We ran PBE on B2AsSb (R3m) (+4.5% biaxial strain in (11-20), no Poisson relaxation) and found that its calculated Eg (direct) is 0.842 eV.
When HgBeS2 (R3m) is calculated with PBEsol, the calculated Eg (direct) is 0.827 eV.